Calculated properties

TaW3S7Te in P1, #1, I dopant on a S site (site 3 of 7), 1-in-14 replacement; LDA (remark: doubtful: it includes the strain energy of another functional's geometry); substitution energy E_sub 0.73 eV
BeTe in R-3m, Se substituting for Te, 1 in 26; r2SCAN+D3(BJ); substitution energy E_sub -0.85 eV
SrCu2O3 in Cmmm, #65, Se dopant on an O site (6-fold site), 1-in-18 replacement; PBEsol; substitution energy E_sub 3.73 eV
BaBiSe3 in P-1, Br substituting for Se (5-fold site), 1 in 18; HSE06 (remark: doubtful); substitution energy E_sub -0.11 eV
Zn6STe5 in Pm, #6, Hg dopant on a Zn site (site 5 of 6), 1-in-12 replacement; PBEsol; substitution energy E_sub 0.73 eV
Sr2Pd5Au5 in Pmmm, In substituting for Au (12-fold site), 1 in 10; MS-B86bl (remark: doubtful: it includes the strain energy of another functional's geometry); substitution energy E_sub -0.49 eV
Ga3BAs4 in P1, #1, Te dopant on a B site, 1-in-4 replacement; r2SCAN+D4 (remark: doubtful: it includes the strain energy of another functional's geometry); substitution energy E_sub 1.16 eV
ordered Mg0.125Zn0.875S0.625Te0.375 in Cm, #8, Hg dopant on a Zn site (site 4 of 7), 1-in-14 replacement; r2SCAN; substitution energy E_sub 1.45 eV
Mo2C in P-31m, Cu substituting for Mo, 1 in 18; PBEsol (remark: doubtful); substitution energy E_sub 1.45 eV
HfZrTaS6, P dopant on a S site (next to 1 Hf and 2 Zr) in a sheet, 1-in-18 replacement; PBEsol; substitution energy E_sub 1.96 eV
La2ZnTiO6 in P21/c, Sc substituting for La, 1 in 8; HSE06; substitution energy E_sub 1.05 eV
γ-TeO2, As dopant on an O site (next to 1 Te), 1-in-16 replacement; r2SCAN; substitution energy E_sub 4.13 eV